Simulation summary

At the DFT-LDA level, a neutral Cl vacancy (site 3 of 3) in C3Se2Cl4 (space group P21/m) (36-atom supercell, elemental reference states) (remark: doubtful: it includes the strain energy of another functional's geometry) shows a defect formation enthalpy ΔH_f of 3.19 eV.
According to r2SCAN+D3(BJ), a neutral In vacancy (site 4 of 4) in In6P2As3Sb (space group Pmm2) (24-atom cell, from the pure elements) (remark: doubtful) has a defect formation enthalpy ΔH_f of 3.01 eV.
At the BEEF-vdW level, a neutral Pb vacancy (4-fold site) in lead zinc sulfide (PbZnS2) (space group P3m1) (32-atom supercell, elemental reference states) (remark: doubtful: it includes the strain energy of another functional's geometry) shows a defect formation enthalpy ΔH_f of 1.78 eV.
According to r²SCAN, a neutral Cd vacancy (site 4 of 7) in Cd7HgS8 (space group P3m1) (48-atom cell, from the pure elements) has a defect formation enthalpy ΔH_f of 4.66 eV.
According to r2SCAN+SOC, a neutral B interstitial defect in BaCa4Zn intermetallic (space group P4/mmm) (24-atom supercell, elemental reference states) (remark: doubtful: it includes the strain energy of another functional's geometry) has a defect formation enthalpy ΔH_f of 0.87 eV.
At the AM05 level, neutral interstitial Pb in Pb3Sn2S4Se (space group Imm2) (30-atom supercell, elemental reference states) (remark: doubtful: it includes the strain energy of another functional's geometry) shows a defect formation enthalpy ΔH_f of 2.19 eV.
According to r2SCAN+rVV10, a neutral Te vacancy (site 4 of 6) in cadmium mercury zinc telluride (Cd4HgZnTe6) (space group Cm) (36-atom supercell, elemental reference states) (remark: doubtful: it includes the strain energy of another functional's geometry) has a defect formation enthalpy ΔH_f of 2.13 eV.
According to r²SCAN, a neutral Au vacancy in La2Rh3Au intermetallic (space group R-3m) (24-atom supercell, elemental reference states) has a defect formation enthalpy ΔH_f of 2.35 eV.
At the SevenNet-l3i5 (machine-learned potential) level, a neutral Se vacancy (site 2 of 2) in ordered Mg0.5Cd0.5Se (space group Pmc21) (32-atom supercell, elemental reference states) shows a defect formation enthalpy ΔH_f of 3.25 eV.
According to GGA-PBEsol, a neutral In-on-Pd antisite (next to 4 In and 8 Pd) in Pd5AuIn2 intermetallic (space group I4/mmm) (32-atom supercell, elemental reference states) has a defect formation enthalpy ΔH_f of -0.88 eV.
At the GGA-PBEsol level, a neutral Cu vacancy in yttrium nickel copper carbide (Y2NiCuC) (space group P4/mmm) (30-atom supercell, elemental reference states) shows a defect formation enthalpy ΔH_f of 0.50 eV.
According to SevenNet-0+D3(BJ) (machine-learned potential), a neutral O vacancy (site 1 of 4) in LiGaAs2O7 (space group C2) (33-atom supercell, elemental reference states) has a defect formation enthalpy ΔH_f of 2.83 eV.
At the r2SCAN+rVV10 level, a neutral O vacancy (site 5 of 5) in vanadium oxide (V2O5) (space group Cc) (28-atom supercell, V-rich conditions) shows a defect formation enthalpy ΔH_f of -1.62 eV.
At the HSE level, a neutral Rh-on-Si antisite in lanthanum rhodium palladium silicide (LaRhPdSi2) (space group I-4m2) (25-atom supercell, elemental reference states) (remark: doubtful: it includes the strain energy of another functional's geometry) shows a defect formation enthalpy ΔH_f of 0.65 eV.
At the TM level, neutral interstitial Ga in ordered In0.25Ga0.75P0.75Sb0.25 (space group Pmm2) (32-atom supercell, elemental reference states) (remark: doubtful: it includes the strain energy of another functional's geometry) shows a defect formation enthalpy ΔH_f of 2.25 eV.
According to SevenNet-l3i5 (machine-learned potential), a neutral S vacancy (site 3 of 3) in MoVS3Te (space group P-6m2) (36-atom supercell, elemental reference states) (remark: doubtful: it includes the strain energy of another functional's geometry) has a defect formation enthalpy ΔH_f of 1.06 eV.
At the SOGGA level, a neutral Se vacancy (3-fold site) in gallium selenide (Ga2Se3) (space group I41md) (40-atom supercell, Ga-rich conditions) (remark: doubtful: it includes the strain energy of another functional's geometry) shows a defect formation enthalpy ΔH_f of 1.32 eV.
According to optB86b-vdW, a neutral Pt vacancy (site 2 of 4) in magnesium platinum antimonide (Mg2Pt9Sb) (space group P4/mmm) (24-atom supercell, elemental reference states) (remark: doubtful: it includes the strain energy of another functional's geometry) has a defect formation enthalpy ΔH_f of 1.56 eV.
At the DFT-LDA level, a neutral S vacancy (site 2 of 6) in ordered Hf0.6Zr0.4S1.2Se0.8 (space group P3m1) (45-atom supercell, elemental reference states) (remark: doubtful: it includes the strain energy of another functional's geometry) shows a defect formation enthalpy ΔH_f of 3.76 eV.
According to GGA-PBEsol, a neutral S vacancy (site 2 of 3) in Cd5S3Te2 (space group Cm) (30-atom cell, from the pure elements) has a defect formation enthalpy ΔH_f of 2.68 eV.
According to DFT-LDA, a neutral C interstitial defect in Sc5SbTe4 (space group I4/m) (30-atom supercell, elemental reference states) (remark: doubtful: it includes the strain energy of another functional's geometry) has a defect formation enthalpy ΔH_f of 1.78 eV.
At the GGA-PBEsol level, a neutral P vacancy in BaCuPS4 (space group I-4) (28-atom supercell, elemental reference states) shows a defect formation enthalpy ΔH_f of 1.96 eV.
According to GGA-PBEsol, a neutral P interstitial in In3N2P (space group Cc) (36-atom cell, from the pure elements) has a defect formation enthalpy ΔH_f of 2.46 eV.
According to DFT-LDA, a neutral O vacancy (next to 1 Sc and 1 Zr) in barium scandium zirconium oxide (Ba3ScZr2O9) (space group P-3m1) (30-atom supercell, elemental reference states) (remark: doubtful: it includes the strain energy of another functional's geometry) has a defect formation enthalpy ΔH_f of 1.05 eV.
According to HSE, a neutral Nb-on-Ta antisite in ordered Ta0.125Nb0.875 (space group I4/mmm) (32-atom supercell, Ta-rich conditions) (remark: doubtful: it includes the strain energy of another functional's geometry) has a defect formation enthalpy ΔH_f of 0.01 eV.
According to SevenNet-0 (machine-learned potential), a neutral Zn-on-Sc antisite in CaSc2Zn9 (space group C2/m) (36-atom cell, from the pure elements) has a defect formation enthalpy ΔH_f of 0.91 eV.
At the r²SCAN level, a neutral Ag-on-Al antisite (next to 5 Ag, 6 Al and 1 Cu) in Ag3Cu2Al5 (space group Cm) (30-atom cell, from the pure elements) shows a defect formation enthalpy ΔH_f of -0.33 eV.
At the SCAN level, a neutral Ge vacancy (site 3 of 4) in ordered Ge0.4Si0.6 (space group Cm) (30-atom supercell, Ge-rich conditions) (remark: doubtful: it includes the strain energy of another functional's geometry) shows a defect formation enthalpy ΔH_f of 3.85 eV.
At the r²SCAN level, a neutral O vacancy (site 6 of 8) in ordered Mg0.625Zn0.375O (space group Pm) (32-atom supercell, elemental reference states) shows a defect formation enthalpy ΔH_f of 5.84 eV.
According to DFT-LDA, a neutral Ir vacancy (site 3 of 3) in iridium nickel silicide (Ir3NiSi2) (space group P-4m2) (24-atom supercell, elemental reference states) (remark: doubtful: it includes the strain energy of another functional's geometry) has a defect formation enthalpy ΔH_f of 2.14 eV.
At the r²SCAN level, a neutral Ru vacancy (12-fold site) in Ru2Si (space group C2/m) (36-atom cell, Si-rich) shows a defect formation enthalpy ΔH_f of 1.92 eV.
According to r²SCAN, a neutral Ga-on-Al antisite (13-fold site) in RuGa2Al6 intermetallic (space group P31m) (27-atom supercell, elemental reference states) has a defect formation enthalpy ΔH_f of 0.15 eV.